{"compound": "α-cristobalite SiO2(101) with 4.9 single silanols per nm²", "system": "band of the O-H stretch of weakly hydrogen-bonded OH bonded to Si (one mode per cell) at the reacting site after the step O-H* + Ir(MeCp)(chd) → O-Ir(chd)* + MeCpH (chd = 1,3-cyclohexadiene), 1.6 nm² cell", "method": "PBEsol", "remark": "such values missed their lab check in r2SCAN+rVV10; the product may have lower forms", "harmonic frequency [cm⁻¹]": 3624}